Computed values

Formula	Space group	System	Functional	Remark	Result
excess Ru atom in non-crystalline Nb₂O₅	-	total cell charge 0, mean over cells of the lowest-energy site	r²SCAN	not checked against measurements; a learned potential made the glass; the glass settled further in some cells	incorporation energy with respect to bulk Ru 1.81 eV; solution energy relative to a free Ru atom -4.46 eV
Si₂₂C₂₂O₃₃H₆₆ model of organosilicate glass (SiCOH) with a methyl-to-silicon ratio of 1	-	one H2 molecule, most favorable site in one cell, center to nearest glass atom 2.7 Å before insertion, shortest contact after insertion 2.54 Å for H–H	r2SCAN on r2SCAN+rVV10 geometries	not checked against measurements; the glass is a bond-switching model	ΔE_sol (free gas → dissolved state, negative if exothermic) -0.03 eV
TiAl₃	#139	Au dopant on an Al site (Au_Al), energetically preferred site among the inequivalent ones	r²SCAN	not checked against measurements	E_sol(Au), μ_Au = E_bulk(Au), μ_Al = E_bulk(Al) 0.20 eV
TaSi2	P6222	F trapped at a vacancy of Si, F next to 1 Si and 1 Ta, including the vacancy's formation, F taken from HF with release of H2, removed Si referred to the pure element	r²SCAN	not checked against measurements	dissolution energy neglecting zero-point vibrations 2.92 eV; heat of solution with zero-point correction 2.86 eV
CoSi₂	#225	Cu dopant on a Si site (Cu_Si)	optB86b-vdW on r2SCAN geometries	not checked against measurements	E_sol(Cu), μ_Cu = E_bulk(Cu), μ_Si = E_bulk(Si) 1.51 eV
Ru	#194	O interstitial (Oᵢ), energetically favored site, oxygen surrounded by 4 Ru, supplied by H₂O decomposition giving off H₂	PBEsol on rescaled r2SCAN geometries	the same calculation in r2SCAN missed its lab check on heats of solution	dissolution energy neglecting zero-point vibrations 3.89 eV; dissolution energy with r2SCAN zero-point correction 3.71 eV
isolated Li atom dissolved in compacted a-SiO₂	-	total cell charge 0, mean over cells of the lowest-energy site	r2SCAN+rVV10 on r2SCAN geometries	not checked against measurements; the glass is a bond-switching model; charge or spin leaves the guest in some cells	incorporation energy with respect to bulk Li 0.11 eV; solution energy relative to a free Li atom -1.51 eV
RuAl	Pm-3m	Sn on Al's site	PBEsol on r2SCAN geometries	not checked against measurements	E_sol(Sn), μ_Sn = E_bulk(Sn), μ_Al = E_bulk(Al) 1.15 eV